half-Heusler BiCoZr | phonons at Γ and the response to a field (r2SCAN) | low-frequency dielectric constant used as input to AMSET 28.2 | effective polar-optical-phonon (POP) energy 33 meV
SnMgCs2Cl6 (space group Fm-3m), temperature: 600, bands: hse06, carriers: holes, doping: 19 | phonons at Γ and the response to a field (r2SCAN) | low-frequency dielectric constant used as input to AMSET 14.8 | effective polar-optical-phonon (POP) energy 27 meV